DFT results

Task: estimate the ωB97X-D3(BJ) result for gaseous HN3⁻ (doublet, anion of: hydrazoic acid) (remark: the ion is at best metastable).
Answer: least positive Hirshfeld charge on one N atom that bears no H -0.40 e, most positive Hirshfeld charge on one N atom that bears no H -0.15 e, Hirshfeld charge on the NH group -0.45 e, lowest Hirshfeld spin population on one N atom that bears no H 0.26, highest Hirshfeld spin population on one N atom that bears no H 0.62 and Hirshfeld spin population on the NH group 0.12

Task: estimate the ωB97X-D3(BJ) result for gaseous HN3⁺ (doublet, cation of: hydrazoic acid).
Answer: least positive Hirshfeld charge on one N atom that bears no H 0.28 e, most positive Hirshfeld charge on one N atom that bears no H 0.29 e, Hirshfeld charge on the NH group 0.43 e, lowest Hirshfeld spin population on one N atom that bears no H -0.02, highest Hirshfeld spin population on one N atom that bears no H 0.31 and Hirshfeld spin population on the NH group 0.71